DFT results

[r²SCAN molecular dynamics] rearranged form of amorphous InGaZnO4 with OH, then modified (OH replaced by Cl: 3.4 per nm²), recoil ejection of InCl from the surface, kick along the outward normal to the group InCl as a whole, which has 4 In-O bonds to the surface and whose In lies 1.89 Å below the highest atom, 1.16 nm² cell at 0 K, one trajectory after a recoil of 14.02 eV, the departing fragment being the kicked atoms with any ligands that hung on them, less any that have broken away (remark: a learned potential made the glass): kinetic energy associated with the fragment's normal velocity at 13.3 fs = 12.52 eV, kinetic energy associated with the fragment's normal velocity at 25.3 fs = 10.74 eV, kinetic energy associated with the fragment's normal velocity at 40.3 fs = 8.80 eV, kinetic energy associated with the fragment's normal velocity at 55.3 fs = 6.88 eV, kinetic energy associated with the fragment's normal velocity at 73.3 fs = 4.75 eV, kinetic energy associated with the fragment's normal velocity at 95.8 fs = 3.28 eV